Simulation summary

At the DFT (r2SCAN) level, BaIrSO (No. 11) (remark: doubtful: the cell and its end members may not have kept one structure) shows an energy of mixing from BaIrO2 and BaIrS2 in the Cmcm structure of 59.97 meV/atom. At the LAK level, Ba2Ir2SO3 (Pm) (remark: doubtful: it includes the strain energy of another functional's geometry) shows an energy of mixing from BaIrO2 and BaIrS2 in the Cmcm structure of 75.63 meV/atom.